DFT results

Q: What does LAK on r²SCAN geometries give for an O atom (bonded to 2 In, 1 Ga and 1 Zn at 1.89 to 2.32 Å) in amorphous indium gallium zinc oxide with an atomic ratio of In:Ga:Zn = 4:2:3 (undefected host, quenched structure no. 2) (remark: such values missed their lab check; a learned potential made the glass)?
A: The ¹⁷O NMR quadrupolar coupling parameter C_Q is -3.25 MHz.

Task: estimate the PBEsol on r²SCAN geometries result for the model's 24 Hf atoms bonded to seven O in the orthorhombic Hf0.5Zr0.5O2 in a stack of orthorhombic Hf0.5Zr0.5O2 slab between the (111) surfaces of two TiN electrodes (remark: atoms' shifts narrowly missed their lab check; one small model of the interface; the stack's own moments are left out; the shift's zero is unsure by a few tenths of an eV; the frozen core made Hf's shifts 21% too large in test molecules).
Answer: mean initial-state Hf 4f binding-energy shift (relative to the mean line 3 to 5.5 Å from the metal in the orthorhombic Hf0.5Zr0.5O2) 0.02 eV, lowest initial-state Hf 4f binding-energy shift (relative to the mean line 3 to 5.5 Å from the metal in the orthorhombic Hf0.5Zr0.5O2) -0.42 eV and highest initial-state Hf 4f binding-energy shift (relative to the mean line 3 to 5.5 Å from the metal in the orthorhombic Hf0.5Zr0.5O2) 0.29 eV

Q: What does HSE06-D3(BJ)//r²SCAN+rVV10 give for an inhibitor layer of HCOOH (bound by HCOOH + OH* → CHO2* + H2O) on a-HfO2 (6.7 OH/nm²) (lateral cell area: 1.19 nm²) (remark: r2SCAN+rVV10 missed its lab check on layers' densities and losses; one patch of a glass that a learned potential made)?
A: The differential adsorption reaction energy per molecule, 5 → 5.9 molecules/nm² (negative = exothermic) is -0.12 eV and the differential adsorption reaction energy per molecule, 5.9 → 6.7 molecules/nm² (negative = exothermic) is 0.33 eV.

Q: What does DFT (r2SCAN) give for interstitial Cl in non-crystalline In-Ga oxide of metal ratio In:Ga = 2:1 (charge -1, as a chloride ion, with Cl bonded to Ga at 2.57 Å, In at 2.77 Å, In at 2.95 Å) (remark: a learned potential made the glass)?
A: The highest harmonic frequency from a partial Hessian of the defect atoms only is 242 1/cm and the Bader effective charge of that Cl is -0.71 e.

Q: What does B2GP-PLYP-D3(BJ)//ωB97X-D3(BJ) give for gaseous Ru(chd)(CO)3 (name: tricarbonyl(1,3-cyclohexadiene)ruthenium) (remark: not checked against measurements)?
A: The ionisation energy (vertical) is 8.37 eV, the adiabatic ionization potential is 7.70 eV, the adiabatic electron affinity EA_ad (anion undergoes rearrangement) is 0.50 eV and the vertical electron detachment energy of the rearranged anion is 2.31 eV.

Task: estimate the r²SCAN on HSE06 geometries result for the C_i defect in 2H-aluminum nitride (charge +1, spin 1/2, about Cs symmetry, nucleus: Al with 3 N at 1.85 to 1.86 Å and 1 C at 1.95 Å, 2.72 Å from the atom with the most spin, mean of 2 alike) (remark: the isotropic part lacks core polarization).
Answer: isotropic component of the aluminum-27 hyperfine interaction 136 MHz and ²⁷Al dipolar hyperfine coupling b (A∥ = a_iso + 2b) 14.6 MHz

Q: What does HSE06 ΔSCF on r²SCAN+rVV10 geometries give for a C atom (in C6H18HfN3; bonded to 3 H and N; one of 6 alike) of the adsorbed product of the step O-H* + Hf(NMe2)4 → O-Hf(NMe2)3* + HNMe2 on hydroxylated hexagonal La2O3(0001), with 10.0 OH per nm² (coverage 0.83 per nm²) (remark: its lab check passed, but had no case like this; one of several forms of this termination; the surface is metastable, as it has a lower form; the product may have lower forms; a little less sure, as it converged slowly)?
A: The C 1s core-electron binding energy (CEBE) from the adsorbate-free substrate's vacuum level on a scale anchored to one measured line is 288.95 eV.

Q: What does scalar-relativistic Hartree-Fock give for a pair of neutral Al and Ga atoms in vacuum (most stable electronic state found, E = 0 for the dissociated atoms) (remark: not checked against measurements)?
A: The interaction energy at a separation of 0.5 Å is 798.1 eV, the interaction energy at a separation of 0.6 Å is 471.3 eV, the interaction energy at a separation of 0.7 Å is 279.5 eV, the interaction energy at a separation of 0.8 Å is 164.4 eV, the interaction energy at a separation of 0.9 Å is 100.5 eV and the interaction energy at a separation of 1 Å is 64.45 eV.

Q: What does a collision-limit estimate on ωB97M-V//PBE0-D3(BJ) give for the gas-phase reaction GeCl2(OH)2 → GeCl(OH)2 + Cl (remark: not checked against measurements)?
A: The upper bound on log10(k∞/s⁻¹) at 200 °C is -25.7, the upper bound on log10(k∞/s⁻¹) at 300 °C is -18.2 and the upper bound on log10(k∞/s⁻¹) at 400 °C is -13.0.

Q: What does HISS give for the H_i-N_C associate in 4H-silicon carbide (at the k site of C, total magnetic moment 0 μ_B for q = +2 and 1 μ_B for q = +1) (remark: it has rearranged away from the named sites; one charge is never the lowest (negative U); the pair isn't bound at some charges; one vibration describes it poorly; such values missed their lab check)?
A: The Huang–Rhys factor S for relaxation in charge state +2 from the geometry of charge state +1 is 21, the effective mode energy in charge state +2, one-dimensional +2/+1 configuration coordinate is 147 meV and the effective mode energy in charge state +1, one-dimensional +2/+1 configuration coordinate is 86 meV.

Task: estimate the rev-vdW-DF2 result for an ordered monolayer of the phosphonic acid C4H11O3P (R-PO(OH)2 → RPO3* + H2, R = butyl) on Cu(100) (clean surface) (packing density 4.51 molecules/nm², 2 per supercell) (remark: not checked against measurements).
Answer: per-molecule reaction energy ΔEr (from the uncoated surface and gaseous reactant, ΔEr < 0 favorable) -1.23 eV, ΔE_rxn per unit area (vs uncoated surface + gas, negative if exothermic) -5.6 eV/nm² and bare-surface work function Φ0 4.81 eV

Q: What does ωB97X-D3(BJ) give for gaseous Pt(cod)⁺ (doublet, cation of: (1,5-cyclooctadiene)platinum)?
A: The Hirshfeld charge on Pt is 0.49 e, the Hirshfeld charge on the 1,5-cyclooctadiene ligand is 0.51 e, the Hirshfeld atomic spin population of platinum is 0.71 and the Hirshfeld spin population on the 1,5-cyclooctadiene ligand is 0.29.